- NO substituting for Te in freestanding monolayer 2H-MoTe$_{2}$: HSE06 (remark: such values missed their lab check) transition level above valence band (+1/0) 0.12 eV, transition level below conduction band (+1/0) 1.45 eV, transition level relative to the vacuum level (+1/0) -5.10 eV, transition level above valence band (0/-1) 0.95 eV, transition level below conduction band (0/-1) 0.62 eV, transition level relative to the vacuum level (0/-1) -4.27 eV
- B4 zinc oxide, chlorine in an interstitial position: DD-RSH-CAM (remark: a lower state may be missing; the host's gap may be too wide; this method missed its lab check) transition level above valence band (+1/-1) 3.04 eV, transition level below conduction band (+1/-1) 0.91 eV
- Na_Sn defect in a free-standing 1T-SnS$_{2}$ monolayer: rev-vdW-DF2 (remark: such values missed their lab check) transition level above valence band (-1/-2) 2.05 eV, transition level below conduction band (-1/-2) -0.56 eV, transition level relative to the vacuum level (-1/-2) -4.90 eV
- ordered Hf$_{0.5}$Zr$_{0.5}$O$_{2}$ (space group P-1), arsenic at the oxygen position, ordered alloy, Wyckoff position 2i with 1 Hf, 2 Zr and 1 O neighbors at an average distance of 2.20 Å: G0W0 from r2SCAN + r2SCAN relaxation energies (remark: the host's gap may be too narrow; not converged with the cell's size; not checked against measurements) transition level above valence band (+3/+1) 2.80 eV, transition level above valence band (+1/-1) 3.60 eV
- Cu_i in amorphous Ta$_{2}$O$_{5}$, ground-state site in each structural model, averaged over models: PBEsol on r2SCAN geometries (remark: not checked against measurements; a learned potential made the glass) transition level above valence band (+2/+1) 1.38 eV
- 4H-SiC (space group P63mc), Pt on Si's site, on the 2b site with 4 C neighbours at a mean 1.89 Å: DD-RSH-CAM (remark: spin-orbit coupling matters here, and is left out; less sure for a partly filled d or f shell) transition level above valence band (+2/+1) 0.76 eV, transition level below conduction band (+2/+1) 2.58 eV, transition level above valence band (+1/0) 1.28 eV, transition level below conduction band (+1/0) 2.05 eV, transition level above valence band (0/-1) 1.80 eV, transition level below conduction band (0/-1) 1.53 eV
- Si2ON2 (space group Cmc21), Zr on Si's site: DD-RSH-CAM (remark: less sure for a partly filled d or f shell; the host's gap may be too wide) transition level above valence band (+1/0) 0.93 eV, transition level below conduction band (+1/0) 7.17 eV
- rutile titanium dioxide (space group P4$_{2}$/mnm), boron at the titanium position: DD-RSH-CAM (remark: this method missed its lab check) transition level above valence band (+3/+2) 1.21 eV, transition level below conduction band (+3/+2) 2.86 eV, transition level above valence band (+2/-1) 1.34 eV, transition level below conduction band (+2/-1) 2.74 eV
- hafnium oxide (HfO$_{2}$) (space group Pca2$_{1}$), oxygen vacancy paired with carbon at the oxygen position, most favourable atomic arrangement for each defect charge: HSE06 (remark: its two charges lie on unlike sites or axes; not checked against measurements) transition level above valence band (0/-2) 4.51 eV, pressure coefficient of the transition level's height above the valence band (0/-2) 5 meV/GPa, pressure coefficient of the transition level's depth below the conduction band (0/-2) 4 meV/GPa
- beta-Si3N4 (space group P63/m), O on N's site, on the N site with 3 Si neighbours at a mean 1.74 Å, net spin 1 μB at charge -2 and 0 μB at charge -3, in a metastable form at charge -3: HISS (remark: it has rearranged away from the named sites; one charge is never the lowest (negative U); this method missed its lab check) transition level above valence band (-2/-3) 5.64 eV, transition level below conduction band (-2/-3) 0.99 eV
- rutile germanium dioxide, oxygen vacancy paired with arsenic at the germanium position, most favourable atomic arrangement for each defect charge: HSE06 (remark: its two charges lie on unlike sites or axes; not checked against measurements) transition level above valence band (+1/-1) 3.65 eV, pressure coefficient of the transition level's height above the valence band (+1/-1) 8 meV/GPa, pressure coefficient of the transition level's depth below the conduction band (+1/-1) 44 meV/GPa
- diamond cubic Si (space group Fd-3m), Pt on Si's site, net spin 0 μB at charge 0 and 1 μB at charge -1: r²SCAN (remark: the spin is unsure; this method missed its lab check) transition level above valence band (0/-1) 0.69 eV, transition level below conduction band (0/-1) 0.08 eV; vs experimental value: Si (Fd-3m): defect level above the valence band 0.34 eV (for Pt, acceptor, assignment uncertain); Si (diamond, Fd-3m): defect level below the conduction band 0.25 eV (for Pt, acceptor)